DFT results

Task: estimate the GGA-PBE result for the Hg₃In (100) surface (space group Pmmn) (5.7 Å slab) (remark: doubtful).
Answer: density of states N(E) averaged over approximately E_F ± 0.2 eV 0.337 states/eV per atom